{"compound": "NH₂ adsorbed on hydroxylated MgO(111) having 13.1 bridging OH/nm²", "system": "adsorbed without dissociation, 1.09/nm²", "method": "r²SCAN+rVV10", "shortest hydrogen bond (N-H···O, from the adsorbate's H to the acceptor) [Å]": 2.18, "largest change in N-H bond length on adsorption [Å]": 0.007}
{"compound": "MoF6 adsorbed on Si0.5Ge0.5(100), with OH on each dimer's Si and H on its Ge, on alternate sides of the row", "system": "coverage 0.82 per nm², intact", "method": "r²SCAN+rVV10", "remark": "the gap nearly closes, so it's sensitive to the cell and method; one random arrangement of the alloy; at best metastable, as a reacted form is lower in r2SCAN+rVV10", "shortest hydrogen bond (O-H···F, from the surface's H to the acceptor) [Å]": 1.75, "largest change in Mo-F bond length on adsorption [Å]": 0.101}